DFT results

compound & symmetry & measured & theory & remark & formation enthalpy [eV per atom] \\
\hline
CaFeCoC2 & I-4m2 & - & PET-OMat-S (machine-learned potential) & - & -0.14 \\
AgSnSb & P3m1 & - & HSE06 & doubtful: it includes the strain energy of another functional's geometry & 0.16 \\
MoPt2S4Te2 & C2/m & - & PET-OMat-S (machine-learned potential) & - & -0.25 \\
SrCaFeGeO6 & P42/mmc & - & TM & doubtful: it includes the strain energy of another functional's geometry & -2.22 \\
LaCoZn & P-62m & - & SevenNet-0 (machine-learned potential) & - & -0.22 \\
disodium oxide & P4_2/mnm, #136 & Na2O (Fm-3m): formation enthalpy -99.45 kcal/mol (291 K) & HSE06 & doubtful: it includes the strain energy of another functional's geometry & -1.18 \\
Cu7Pt2 & Immm, #71 & - & optPBE-vdW & doubtful: it includes the strain energy of another functional's geometry & -0.01 \\
Ni4In & Imma & - & HSE06 & doubtful & -0.09 \\
Fe5CrSi2 & I4/mmm, #139 & - & PET-OMat-S (machine-learned potential) & - & -0.22 \\
CuPt2Co & P4/mmm, #123 & - & HSE06 & doubtful: it includes the strain energy of another functional's geometry & -0.38 \\
IrTi3 & Fm-3m, #225 & - & SevenNet-0 (machine-learned potential) & not the ground state & -0.53 \\
CrTa2Si2C5 & P3m1, #156 & - & r²SCAN & doubtful: it includes the strain energy of another functional's geometry & 0.01 \\
yttrium orthophosphate & P6_222, #180 & - & LAK & doubtful: it includes the strain energy of another functional's geometry & -3.10 \\
InWOBr4 & C2/m, #12 & - & r2SCAN+rVV10 & - & -1.15 \\
NiCu2 & Cmcm, #63 & - & r²SCAN & - & 0.04 \\
Cu2NiBa & R-3m, #166 & - & LDA & doubtful: it includes the strain energy of another functional's geometry & 0.04 \\